Calculated properties

In2ZnAl3 (P4/mmm, No. 123) was studied in DFT-HSE06, where its lowest optical phonon at the zone centre (negative if imaginary) equals 15.94 cm⁻¹.

Within DFT-r2SCAN, TiAgF6 (P-1) is found to have a lowest optical phonon at the zone centre (negative if imaginary) of 90.99 cm⁻¹.

CoHf2N (Cmcm, No. 63) (ε_[010] = -0.8%, uniaxial) was studied in DFT-PBEsol, where its lowest optical phonon at the zone centre (negative if imaginary) equals 54.36 cm⁻¹.

Ir2LaB2N (I4/mmm, No. 139) (ε_[001] = +0.8%, uniaxial) was studied in DFT-r2SCAN, where its lowest optical phonon at the zone centre (negative if imaginary) equals 102.5 cm⁻¹.

ordered AlP0.25As0.75 (R3m, No. 160) ((0001) in-plane biaxial strain of +1%) was studied in DFT-r2SCAN, where its lowest optical phonon at the zone centre (negative if imaginary) equals 65.32 cm⁻¹, its mean lattice thermal conductivity at 300 K equals 57.02 W/(m K), its lattice thermal conductivity across the c axis at 300 K equals 64.29 W/(m K) and its mean lattice thermal conductivity at 300 K with a single isotope of each element equals 57.02 W/(m K).

Zn2Co3Hf (P4/mmm, No. 123) was studied in DFT-r2SCAN (remark: doubtful), where its lowest optical phonon at the zone centre (negative if imaginary) equals -139.7 cm⁻¹.

Within PET-MAD-S 1.6 (machine-learned potential), L12 Rh3Zr (Pm-3m, No. 221) is found to have a lowest optical phonon at the zone centre (negative if imaginary) of 158.7 cm⁻¹.

MgTiCu4In2 (P4/mmm) was studied in DFT-HSE06, where its lowest optical phonon at the zone centre (negative if imaginary) equals 55.74 cm⁻¹.

AlGa2Tl2As5 (R3m, No. 160) (lattice parameters set to Tl2Ga2AlSb5 values) was studied in PET-OMAD-S (machine-learned potential), where its lowest optical phonon at the zone centre (negative if imaginary) equals 25.79 cm⁻¹.

Within SevenNet-0 (machine-learned potential), SrSbPO6 (P312) is found to have a lowest optical phonon at the zone centre (negative if imaginary) of 124.6 cm⁻¹.

Within DFT-r2SCAN, AuKCs2F6 (Fm-3m, No. 225) (remark: doubtful: a missing or small moment may come from starting with too little spin, or none) is found to have a lowest optical phonon at the zone centre (negative if imaginary) of -280.2 cm⁻¹.

Within DFT-PBEsol, KTe (P63/mmc, No. 194) is found to have a lowest optical phonon at the zone centre (negative if imaginary) of 30.35 cm⁻¹.

Within DFT-HSE06, RbPCl3F (P1, No. 1) (lattice parameters set to RbAsCl3F values) is found to have a lowest optical phonon at the zone centre (negative if imaginary) of 35.71 cm⁻¹.

Ru2CuPtO8 (Immm) was studied in DFT-HSE06, where its lowest optical phonon at the zone centre (negative if imaginary) equals -173.8 cm⁻¹.

Within DFT-HSE06, Cu2Cd2SiGe (P-6m2, No. 187) is found to have a lowest optical phonon at the zone centre (negative if imaginary) of -47.59 cm⁻¹.

CaS2 (Immm) was studied in LC-ωPBE, where its lowest optical phonon at the zone centre (negative if imaginary) equals 148.0 cm⁻¹.

hexagonal-diamond Ge ((11-20) in-plane biaxial strain of -1.2%) was studied in vdW-DF3-opt2, where its lowest optical phonon at the zone centre (negative if imaginary) equals 26.03 cm⁻¹.

Within DFT-r2SCAN, SnSr6S8 (Fm-3m, No. 225) is found to have a lowest optical phonon at the zone centre (negative if imaginary) of 73.12 cm⁻¹, a mean electronic relative permittivity of 4.337, a long-wavelength refractive index (mean over directions) of 2.082 and a birefringence (extraordinary less ordinary index) of 0.000.

Within DFT-PBEsol, BiAg3Te4 (I4/mmm, No. 139) (lattice parameters set to In3BiTe4 values) is found to have a lowest optical phonon at the zone centre (negative if imaginary) of -37.60 cm⁻¹.

Within DFT-PBEsol, LaCu2Al3 (P6/mmm) is found to have a lowest optical phonon at the zone centre (negative if imaginary) of 112.4 cm⁻¹, a resistivity from phonons at 300 K (in the basal plane) of 17.83 μΩ cm, a resistivity from phonons at 300 K (along c) of 17.78 μΩ cm, an electron-phonon coupling constant λ of 0.293 and an electrons' mean free path at 300 K of 10.33 nm.

Within DFT-PBEsol, AlGaNbTi (Pmmm, No. 47) ((100) in-plane biaxial strain of -1%) is found to have a lowest optical phonon at the zone centre (negative if imaginary) of 166.4 cm⁻¹.

Within DFT-r2SCAN, GaIn3P2Sb2 (Cm, No. 8) is found to have a lowest optical phonon at the zone centre (negative if imaginary) of 36.49 cm⁻¹.

Cu2RuCa (R3m, No. 160) was studied in DFT-PBEsol, where its lowest optical phonon at the zone centre (negative if imaginary) equals 87.12 cm⁻¹.

Within DFT-PBEsol, HfSr2S4 (Pbam, No. 55) (ε_[010] = -0.5%, uniaxial) is found to have a lowest optical phonon at the zone centre (negative if imaginary) of 20.34 cm⁻¹.